DFT results

triclinic K2Ni2ZrS4 (space group P-1) by r2SCAN => quadrupole coupling size (Ni) 25.5 MHz, highest NQR line (Ni) 12.8 MHz, field gradient Vzz (Zr) -2.33 ×10²¹ V/m², field gradient's asymmetry (Zr) 0.73, quadrupole coupling size (Zr) 9.91 MHz, highest NQR line (Zr) 2.74 MHz
tetragonal Zr2NiIr3Si4 (space group P-4m2) by r2SCAN => quadrupole coupling size (Ni) 9.34 MHz, highest NQR line (Ni) 4.67 MHz
C13H8ClCuN5O (space group P21/m) by r2SCAN+rVV10 => quadrupole coupling size (O) 9.69 MHz, highest NQR line (O) 2.90 MHz, field gradient Vzz (Cl) 9.90 ×10²¹ V/m², field gradient's asymmetry (Cl) 0.58, quadrupole coupling size (Cl) 19.6 MHz, highest NQR line (Cl) 10.3 MHz
tetragonal Rb3Mg2Br2Cl5 (space group I4/mmm) by r2SCAN+rVV10 => quadrupole coupling size (Br) 71.2 MHz, highest NQR line (Br) 35.6 MHz